First-principles data

Be2TlK3F8 (space group P-3m1) by HSE06 -> computed VBM–CBM gap 5.79 eV